{"formula": "H2O2/O-terminated TiN(111), the O filling every site of the would-be next N layer", "case": "associative (non-dissociative) adsorption at 1.08 nm⁻²", "xc": "r2SCAN+rVV10", "remark": "an idealized termination; at best metastable, as a reacted form is lower in r2SCAN+rVV10", "shortest O_ads–Ti_surf bond distance [Å]": 2.30, "shortest H···acceptor distance in an O-H···O hydrogen bond from the adsorbate [Å]": 1.93, "largest Δd(O-O) on adsorption [Å]": -0.012, "largest change in O-H bond length on adsorption [Å]": 0.012}
{"formula": "EtOH adsorbed on fluorinated rutile TiO2(110), with 5.2 terminal F and 5.2 bridging F per nm²", "case": "coverage 0.87 per nm², intact", "xc": "r2SCAN+rVV10", "remark": "the surface is metastable, as it has a lower form", "shortest O_ads–Ti_surf bond distance [Å]": 2.20, "shortest O-H···F hydrogen bond length, from adsorbate H to acceptor F [Å]": 1.69, "largest change in C-O bond length on adsorption [Å]": 0.027, "largest change in O-H bond length on adsorption [Å]": 0.020}
{"formula": "NO/C54-TiSi2(001), clean surface", "case": "associative (non-dissociative) adsorption at 0.64 nm⁻²", "xc": "RPBE", "remark": "the thin slab distorts; the surface is metastable, as it has a lower form; at best metastable, as a reacted form is lower in r2SCAN+rVV10", "shortest O_ads–Ti_surf bond distance [Å]": 1.95}